formula  space group  functional  result
Tl2Se5  C2/m  PET-MAD-S 1.6 (machine-learned potential)  Hill-averaged shear modulus GH 8.60 GPa; isotropic Young's modulus in the Voigt–Reuss–Hill (VRH) scheme 23.05 GPa; Poisson's ratio (Voigt–Reuss–Hill average) 0.340; isotropic aggregate VP 2.296 km/s; aggregate shear-wave velocity VS 1.131 km/s; elastic Debye temperature θD 124.0 K
PdSe  #194  MACE-MPA-0 (machine-learned potential)  Hill-averaged shear modulus GH 7.38 GPa; isotropic Young's modulus in the Voigt–Reuss–Hill (VRH) scheme 21.66 GPa; elastic tensor component C11 124.2 GPa; elastic tensor component C12 117.5 GPa; elastic tensor component C13 94.03 GPa; elastic tensor component C33 155.1 GPa
CdHg₂Zn₂S₅  #160  DFT (PBEsol)  Hill-averaged shear modulus GH 20.74 GPa; isotropic Young's modulus in the Voigt–Reuss–Hill (VRH) scheme 56.25 GPa; elastic tensor component C11 88.74 GPa; elastic tensor component C12 49.73 GPa; elastic tensor component C13 48.02 GPa
Pd₅Au  #12  PET-OMat-S (machine-learned potential)  Hill-averaged shear modulus GH 33.82 GPa; isotropic Young's modulus in the Voigt–Reuss–Hill (VRH) scheme 94.76 GPa; Poisson's ratio (Voigt–Reuss–Hill average) 0.401; isotropic aggregate VP 3.995 km/s; aggregate shear-wave velocity VS 1.624 km/s; elastic Debye temperature θD 218.5 K